## ordered ZrSe1.5Te0.5 (space group C2/m)
r2SCAN+D3(BJ) results
E_f: -1.44 eV/atom

## Sn2SrCs2Se4 (space group C2/m)
r²SCAN results
E_f: -1.26 eV/atom

## Zn2TiO4 (zinc orthotitanate) (space group P4322)
r2SCAN+D3(BJ) results
E_f: -2.37 eV/atom
lab value: formation enthalpy -1649.8 kJ/mol (tetragonal, 298 K)

## MnS2O6F2 (space group P-3), sheet, 1 layer
r2SCAN+D3(BJ) results
E_f: -1.77 eV/atom

## ZnHg4CdS6 (space group Cm)
PET-OMat-S (machine-learned potential) results
E_f: -0.32 eV/atom

## HfRhAs (space group Pnma)
r²SCAN results
E_f: -1.06 eV/atom

## HfZr2Fe4Co5 (space group P1)
GGA-PBEsol results
E_f: -0.27 eV/atom

## Al3CuZr3Si2 (space group P-62m)
HSE06 results
remark: doubtful: it includes the strain energy of another functional's geometry
E_f: -0.69 eV/atom

## Zn2Hg3SeTe4 (space group Imm2)
PET-OMAD-S (machine-learned potential) results
E_f: -0.26 eV/atom

## Au2TlKTe2 (space group P-3m1)
HSE06 results
remark: doubtful: it includes the strain energy of another functional's geometry
E_f: -0.50 eV/atom

## HfSc3O (space group Cm)
r²SCAN results
E_f: -1.26 eV/atom

## AlCaGeO4F (space group C2/c)
GGA-PBEsol results
E_f: -2.78 eV/atom

## Cs2TeO2F4 (space group C2/m)
r²SCAN results
E_f: -2.26 eV/atom

## WMgSe4 (space group P2/c)
TPSS results
remark: doubtful: it includes the strain energy of another functional's geometry
E_f: -0.45 eV/atom

## Cs2AuBr7 (space group I4/mmm)
r2SCAN+D3(BJ)+SOC results
remark: doubtful: it includes the strain energy of another functional's geometry
E_f: -1.17 eV/atom

## Fe5Al8 (space group I-43m)
GAM results
remark: doubtful: it includes the strain energy of another functional's geometry
E_f: -0.20 eV/atom